Calculated properties

Formula, Symmetry, Case, Functional, Remark, Calculated band gap (at a rigid opening of 0.25 Å) [eV], Calculated band gap (at a rigid opening of 0.45 Å) [eV], Calculated band gap (at a rigid opening of 0.65 Å) [eV], Calculated band gap (at a rigid opening of 0.9 Å) [eV], Calculated band gap (at a rigid opening of 1.4 Å) [eV], Calculated band gap (at a rigid opening of 2.2 Å) [eV]
Si, Fd-3m, "cleavage through a sheet of In on Si sites in the (100) plane, 1.69 In per nm² or 1 per 4 primitive cells of the plane, neutral cell, cut between atomic planes 1.36 Å apart", r²SCAN, on a k-mesh that may miss the band edges, 0.00, 0.00, 0.00, 0.00, 0.00, 0.00